Simulation summary

formula  space group  method  remark  result
BaBi2F12  P1  DFT-r2SCAN  signs depend on the cell's orientation  second-harmonic coefficient (d14) 0.21 pm/V; second-harmonic coefficient (d13) 0.08 pm/V; second-harmonic coefficient (d16) 0.03 pm/V; second-harmonic coefficient (d12) 0.00 pm/V
LaYZn2As2O2  P4mm  HSE06 + SOC  -  undoped Seebeck coefficient (a, 900 K) -151 μV/K; undoped Seebeck coefficient (c, 900 K) -490 μV/K